DFT results

Calculations on HoPt₇Sb₂ (I4/mmm) with r2SCAN meta-GGA yield a cell volume per atom of 18.4 Å³ per atom.
With r2SCAN meta-GGA, we obtain for Mn₇PdN₂ (P4/mmm) a cell volume per atom of 12.6 Å³ per atom.